HfSiO4 (I41/amd, No. 141), pair made of nitrogen substituting for oxygen and titanium substituting for hafnium (NO–TiHf), charge +1; DFT-r2SCAN (remark: such values missed their lab check, which had only other elements); initial-state shift in Hf 4f core-electron binding energy (ΔCEBE) from its perfect-crystal value, for a single atom 2.8 Å from the defect center: 0.28 eV
m-HfO2, pair made of strontium substituting for hafnium and fluorine in an interstitial position (Sr_{Hf}–F_{i}), charge -3; DFT-r2SCAN (remark: such values missed their lab check, which had only other elements); initial-state shift in Hf 4f core-electron binding energy (ΔCEBE) from its perfect-crystal value, for a single atom 2.8 Å from the defect center: -0.64 eV; initial-state shift in Hf 4f core-electron binding energy (ΔCEBE) from its perfect-crystal value, for a single atom 3.2 Å from the defect center: -0.37 eV